| formula | system | functional | remark | result |
|---|---|---|---|---|
| wurtzite ZnS with Ca on 16.7% of the cation sites | stress-free, one quasi-random Zn40Ca8S48 cell, uniform polarization reversal through the layered hexagonal structure | r2SCAN+rVV10 | not checked against measurements | switching barrier 238.6 meV per formula unit; energy of the reversed state relative to the start, with the dopants left in place 0.9 meV per formula unit; spontaneous polarization (half the charge switched along c) 56.7 μC/cm² |
| polar orthorhombic (Pca21) HfO2 with N on 3.12% of the anion sites and H on 3.12% of the anion sites | zero stress, Hf32O60N2H2 supercell, homogeneous switching via Pbcm with O atoms crossing the cation planes | r2SCAN+rVV10 | not checked against measurements | switching barrier 161.8 meV per formula unit; energy of the reversed state relative to the start, with the dopants left in place 14.4 meV per formula unit; spontaneous polarization (half the charge switched along c) 66.5 μC/cm² |
| ZrO2 in the polar orthorhombic Pca2_1 structure with S substituted on 6.25% of the anion sites | Zr32O60S4 cell relaxed to zero stress, spatially uniform P reversal passing through the tetragonal configuration | r2SCAN+rVV10 | not checked against measurements; the tetragonal structure is distorted | switching barrier 110.6 meV per formula unit; energy of the reversed state relative to the start, with the dopants left in place 0.0 meV per formula unit; spontaneous polarization (half the charge switched along c) 65.4 μC/cm² |
| polar o-ZrO2 with 6.25% of the cations replaced by Ca and 3.12% of the O sites left vacant as compensation | (001) film, in-plane biaxial strain 0%, a single quasi-random Zr30Ca2O62 configuration, best (lowest) unconstrained path found for reversing P in 32 f.u. | DFT-r2SCAN | not checked against measurements; the polar phase is strongly distorted | switching barrier 57.3 meV per formula unit |